First-principles data

Formula	Space group	Functional	Remark	Lowest optical phonon frequency at Γ (imaginary shown as negative) [cm^-1]
MgCdZnSe3	P63mc	MACE-MPA-0 (machine-learned potential)	-	23.14
orthorhombic K2VCl3F	Immm	PET-OMat-S+D3(BJ) (machine-learned potential)	not the ground state	59.99
tetragonal K2LiScCl6	I4/m	MACE-MPA-0+D3(BJ) (machine-learned potential)	-	32.24
orthorhombic CdHg3ZnTe5	Imm2	PBEsol	-	18.77
orthorhombic Pd4Cu5	Immm	PBEsol	-	25.64
orthorhombic TaW2B4	Immm	SevenNet-l3i5 (machine-learned potential)	-	87.67
CaPd2Zn2	I4/mmm	PBEsol	-	50.01
orthorhombic K2TiF5	Immm	PBEsol	-	96.19
orthorhombic Ca2In3	Fdd2	MACE-MPA-0 (machine-learned potential)	-	44.01
rhombohedral Y4CuZn2Ga	R-3m	PBEsol	-	78.83
tetragonal CaIr2In7	I4/mmm	PBEsol	-	46.24
tetragonal BaCoNiP2	I-4m2	MACE-MPA-0 (machine-learned potential)	-	95.52
trigonal MgCd3STe3	P3m1	PET-MAD-S 1.6 (machine-learned potential)	-	23.85
hexagonal ScZr3In3	P63/m	PBEsol	-	66.01
hexagonal SrAuP	P-6m2	PBEsol	-	95.34
hexagonal TiTaAlN	P-6m2	MACE-MPA-0 (machine-learned potential)	-	69.98
monoclinic CrCo5	C2/m	PBEsol	doubtful	187.6
TaIrO4	C2/m	MACE-MPA-0 (machine-learned potential)	-	43.24
tetragonal La2IrPd	P4/mmm	PBEsol	-	52.62
chalcopyrite zinc germanium nitride	-	MACE-MPA-0 (machine-learned potential)	-	159.0
monoclinic Hf5CN4	C2/m	MACE-MPA-0 (machine-learned potential)	-	95.87
Ga2Si2O7	C2/m	MACE-MPA-0 (machine-learned potential)	-	86.18
rhombohedral Hf2PtNiSi2	R3m	PET-OMat-S+D3(BJ) (machine-learned potential)	-	93.96
hexagonal Sc3ZnGa3Ge2	P-62m	PET-OMat-S (machine-learned potential)	-	73.12